First-principles data

With HSE06, we obtain for CdK2O2 (space group Pbcn, No. 60) a calculated minimum direct band gap of 2.84 eV and a calculated fundamental gap including spin–orbit effects of 2.78 eV.

Calculations on GaCo4Fe7 (space group P4/mmm, No. 123) with r2SCAN yield a mean E_vac for a set of vacancies of 1.77 eV.

Calculations on HeTa54 (space group P-4m2, No. 115) (spin polarization neglected) with r2SCAN yield a mass density of 16.56 g/cc, a cohesive energy per atom of 7.75 eV/atom and a density of states at the Fermi energy of 1.145 per eV per atom.

With r2SCAN, we obtain for Cu64N (space group Fm-3m, No. 225) (spin polarization neglected) an average volume per atom of 11 A^3/atom.

Calculations on PbTe2 (space group I4/mcm, No. 140) with r2SCAN+rVV10 yield a formation energy from the elements of -0.3 eV/atom.

Calculations on Sc2Se3 (space group Fddd, No. 70) with r2SCAN+rVV10 yield a modulus of elasticity in shear of 37 GPa and a Young's modulus E of 91 GPa.

With G0W0 with spin-orbit coupling, we obtain for ZnBa2P2 (space group Ibam, No. 72) a calculated bandgap energy of 1.4 eV.

Calculations on Ag2SrGeSe4 (space group I222, No. 23) with HSE06 yield a calculated minimum direct band gap of 0.98 eV, a calculated fundamental gap including spin–orbit effects of 0.77 eV, a mass density of 5.51 g/cc and a formation energy with respect to competing phases of -7 meV atom⁻¹.

With r2SCAN+rVV10, we obtain for InVTi2 (space group Cmcm, No. 63) a formation energy from the elements of -0.2 eV/atom.

With r2SCAN+rVV10, we obtain for the (10-10) surface of BaAg3Zn2 (space group P6/mmm) a surface formation energy of 0.9 J m-2.

Calculations on Ti2Sn3 (space group Cmce) with r2SCAN yield a modulus of elasticity in shear of 52 GPa and a Young's modulus E of 132 GPa.

Calculations on PbSb2O6 (space group P-31m, No. 162) (wavelength: 254) with HSE06 with independent particles yield a linear absorption coefficient at a wavelength of 254 nm from HSE06 hybrid-functional bands of 16.25 per μm, a HSE06 high-frequency dielectric constant in the independent-particle approximation of 3.78 and an Abbe number from the HSE06 band structure of 27.6.

With r2SCAN+U ΔSCF, scaled to measurement, we obtain for La3YO6 (space group R-3) an estimated E_abs (Ce³⁺, lowest 4f→5d) of 3.18 eV.

With HSE06, we obtain for Ti4As2O11 (space group C2/c) a min[E_CB2(k) − E_CB1(k)] for k near the CBM (HSE06, up to 5 eV) of 0.00 eV.

Calculations on Mg2Ge3O8 (space group P4332, No. 212) with HSE06 yield a calculated minimum direct band gap of 5.40 eV and a calculated fundamental gap including spin–orbit effects of 5.36 eV.

With r2SCAN, we obtain for Lu4MnS7 (space group C2/m) a net spin moment of 0.0 μB per atom.

With r2SCAN+rVV10, we obtain for ZnTe (space group P6222, No. 180) a net spin moment of 0.0 μB per atom.

With r2SCAN, we obtain for MoTi4Ge3 (space group P6322, No. 182) a compression modulus of 155 GPa.

With r2SCAN, we obtain for Mg8Y3Ca (space group P3m1, No. 156) a formation energy from the elements of -0.1 eV/atom.

Calculations on Zn3Ni13 (space group Amm2, No. 38) with r2SCAN yield a modulus of elasticity in shear of 83 GPa and a Young's modulus E of 219 GPa.

Calculations on the (010) facet of Ti2Fe4O9 (space group Cc, No. 9) with r2SCAN+U yield an adsorption energy of NH3 at a cation site of -1.67 eV.

Calculations on a Mg substitutional on Hf (Mg_{Hf}) in m-HfO2 with the study of a defect in DD-RSH-CAM (with r2SCAN's lattice and size correction) yield a donor ionisation energy E_C − E_D calculated with DD-RSH-CAM of 5.26 eV, a defect acceptor ionization energy E_A − E_V from DD-RSH-CAM of 2.00 eV and a deepest defect level from the nearest band edge (DD-RSH-CAM) of 2.00 eV.

Calculations on La2GeSe (space group P4/mmm) with r2SCAN+rVV10 yield a formation energy from the elements of -1.7 eV/atom.

With r2SCAN, we obtain for HfTaGaC (space group P63mc) a compression modulus of 182 GPa.

With r2SCAN+U, we obtain for the (100) facet of Mg3Co3As4O16 (space group P21/c, No. 14) an anion-site hydrogen adsorption energy ΔE_ads of 0.22 eV.

Calculations on the (110) surface of Sr2Bi (space group I4/mmm) with r2SCAN yield a surface formation energy of 0.6 J m-2.

With r2SCAN+rVV10, we obtain for RhSiS3 (space group R-3, No. 148) a compression modulus of 50 GPa.

With r2SCAN, we obtain for the (20-1) facet of As4S4 (space group C2/c, No. 15) a surface formation energy of 0.1 J m-2.

With r2SCAN, we obtain for a neutral vacant S site (Va_{S}) in spinel Sc2MgS4 a total magnetic moment change ΔM upon vacancy formation of 0.00 Bohr magnetons.

Calculations on the (100) facet of tetragonal Y2Ge2O7 with r2SCAN yield a semi-local DFT ionization potential (IP) of 7.94 eV and an E_vac − E_CBM (semilocal DFT) of 3.24 eV.

With HSE06, we obtain for B4 MgSe an average volume per atom of 26 A^3/atom.

With r2SCAN, we obtain for Mo2Ti3Ge3 (space group P63/mcm, No. 193) an average volume per atom of 16 A^3/atom.